DFT (PBEsol) run on TaWNb2C4 [Cm] finished: B0 = 318 GPa
HSE06 hybrid DFT run on strontium orthogermanate [Ama2], -3% biaxial strain in the (010) plane, other dimensions held finished: theoretical lowest direct band-gap energy E_dir = 5.093 eV